First-principles data

1. clean, 2×1-reconstructed (001) face of silicon, gain peak (mostly the As-H stretch of AsH2 bonded to Si) in the infrared difference spectrum (after less before, reacting groups only, field normal to the surface, 20 cm-1 line width) of the step AsH3(g) → AsH2* + H* (at neighbouring atoms of two dimers in one row (bare Si and bare Ge)), lateral cell size 2.4 nm²: r2SCAN+rVV10 (remark: not checked against measurements; this method's intensities are noisy on Si and Ge, and weak ones by twofold or more; the product may have lower forms) IR intensity gained per cell (single-line equivalent at equal height) 4.3 km/mol